DFT results

hexagonal Hf3N8Nb4Zr in P-6m2, Zr_Hf^{0} defect, 32-atom simulation cell
functional: r²SCAN
N(E) within ~0.4 eV of EF: 0.359 states/eV per atom

rhombohedral CHf2N4Ti3 in R3m, N_C^{0} defect, 40-atom simulation cell
functional: GGA-PBEsol
N(E) within ~0.4 eV of EF: 0.351 states/eV per atom

Nb4CN in P21/m, Hf substituting for Nb (next to 3 C), 12.5% Hf
functional: GGA-PBEsol
N(E) within ~0.4 eV of EF: 0.446 states/eV per atom

Ni3Au3Sn2 in R-3m, Zn substituting for Au (8-fold site), 16.7% Zn
functional: r²SCAN
N(E) within ~0.4 eV of EF: 0.440 states/eV per atom

orthorhombic B4Co2FeNi in Amm2, N_i^{0} defect, 24-atom simulation cell
functional: GGA-PBEsol
N(E) within ~0.4 eV of EF: 0.481 states/eV per atom
spin polarization near EF: -5.02 %
M_tot per cell: 1.305 Bohr magnetons
highest spin moment of any atom: 0.929 Bohr magnetons

orthorhombic ordered TiGa0.25Al0.75 in Pmmm
functional: AM05
N(E) within ~0.4 eV of EF: 0.874 states/eV per atom

TiNbGeSi3 in C222
functional: r2SCAN+D3(BJ)-ATM
N(E) within ~0.4 eV of EF: 0.270 states/eV per atom

orthorhombic AlMg in Pmma
functional: r²SCAN
N(E) within ~0.4 eV of EF: 0.370 states/eV per atom
max. Γ phonon freq. (computed cell): 313.1 1/cm